Calculated properties

CoGe (space group P6/mmm, hexagonal) | r²SCAN | density: 8.11 g/cm³ | energy above competing phases: 42 meV/atom | cohesive energy: 4.37 eV/atom | states at Fermi level: 0.33 per eV per atom; vs experiment: CoGe (Ni3Sn4 type, C2/m): density 8.24 g/cm³ (pycnometric)
LaSnSe (space group P4/nmm, tetragonal) | r2SCAN+rVV10 | density: 6.60 g/cm³ | cohesive energy: 5.03 eV/atom | states at Fermi level: 0.511 per eV per atom
BaCr$_2$P$_2$ (space group I4/mmm, tetragonal) | GGA-PBE | density: 5.19 g/cm³ | cohesive energy: 4.11 eV/atom | states at Fermi level: 0.67 per eV per atom
Zr$_2$Ta$_3$B$_3$N$_2$ (space group Cmcm, orthorhombic) | GGA-PBE | density: 11.16 g/cm³ | cohesive energy: 7.78 eV/atom | states at Fermi level: 0.24 per eV per atom
NaH$_2$F$_3$ (space group P$\bar{1}$, triclinic) | r2SCAN+rVV10 | density: 2.29 g/cm³ | cohesive energy: 3.58 eV/atom
sulvanite-type Cu$_3$NbSe$_4$ | r2SCAN+rVV10 | density: 5.63 g/cm³ | energy above competing phases: -72 meV/atom | cohesive energy: 4.32 eV/atom
HoPdSb (space group F-43m) | r²SCAN | density: 9.34 g/cm³ | energy above competing phases: -158 meV/atom
LiNiCuAs (space group P4/nmm, tetragonal) | GGA-PBE | density: 6.81 g/cm³ | energy above competing phases: 145 meV/atom | cohesive energy: 3.47 eV/atom | states at Fermi level: 0.40 per eV per atom
Ca$_2$NiFeO$_4$ (space group I4/mmm, tetragonal) | r²SCAN | density: 4.63 g/cm³ | energy above competing phases: 80 meV/atom | cohesive energy: 5.34 eV/atom
Sr$_2$BiTe$_2$ (space group Pmn2$_1$, orthorhombic) | r2SCAN+rVV10 | density: 5.77 g/cm³ | energy above competing phases: 38 meV/atom | cohesive energy: 3.88 eV/atom | states at Fermi level: 0.00 per eV per atom
FeOF (space group Pmn2$_1$, orthorhombic) | GGA-PBE | density: 4.51 g/cm³ | energy above competing phases: -10 meV/atom | cohesive energy: 4.76 eV/atom; vs experiment: FeOF (rutile, P42/mnm): density 4.58 g/cm³ (X-ray density, X-ray cell)
CoWN$_2$ (space group P6$_3$/mmc, hexagonal) | GGA-PBE | density: 11.59 g/cm³ | energy above competing phases: 151 meV/atom | cohesive energy: 6.12 eV/atom | states at Fermi level: 0.08 per eV per atom
Li$_3$SrTaO$_5$ (space group P$\bar{1}$, triclinic) | r²SCAN | density: 5.05 g/cm³ | cohesive energy: 5.59 eV/atom
SrCuFeS$_3$ (space group Cmcm, orthorhombic) | r²SCAN | density: 4.42 g/cm³ | cohesive energy: 4.25 eV/atom | states at Fermi level: 0.104 per eV per atom
MgMnVTe3 (space group R3m) | r2SCAN+rVV10 | density: 5.35 g/cm³ | energy above competing phases: 93 meV/atom | cohesive energy: 3.60 eV/atom
Fe10CeSi2 (space group C2/m) | r²SCAN | density: 7.38 g/cm³ | energy above competing phases: 31 meV/atom | cohesive energy: 4.78 eV/atom | states at Fermi level: 0.67 per eV per atom